DFT results

r2SCAN ΔSCF on r2SCAN+rVV10 geometries run on clean Si(100)-p(2×2) with buckled dimers, surface Si atom (bonded to 3 Si, and to Cl and W of the adsorbate; 0.6 Å below the adsorbate-free surface's top heavy atom; one of 2 alike) beside reacted WCl5 (split into Cl3W (on Si) and 2 × Cl (on Si)), adsorbate coverage of 0.85 per nm² (remark: its lab check passed, but had no case like this; other products may be lower) finished: core-level Si 2p3/2 binding energy (from the vacuum level of the adsorbate-free surface, calibrated to one measured line) = 105.15 eV, core-level Si 2p3/2 binding-energy shift (relative to the substrate's own line) = 0.91 eV, initial-state part of the Si 2p3/2 shift (relative to the substrate's own line) = 0.84 eV, final-state (screening) part of the Si 2p3/2 shift (relative to the substrate's own line) = 0.07 eV
HSE06 ΔSCF on r2SCAN+rVV10 geometries run on bare (0001)-oriented β-Si3N4 surface, surface Si atom (bonded to 3 N, and to F of the adsorbate; 0.4 Å below the adsorbate-free surface's top heavy atom) beside reacted BF3 (split into BF2 (on N and Si) and F (on Si)), adsorbate coverage of 0.67 per nm² (remark: its lab check passed, but had no case like this; the surface is metastable, as it has a lower form; other products may be lower) finished: core-level Si 2p3/2 binding energy (from the vacuum level of the adsorbate-free surface, calibrated to one measured line) = 107.71 eV, core-level Si 2p3/2 binding-energy shift (relative to the substrate's own line) = 0.89 eV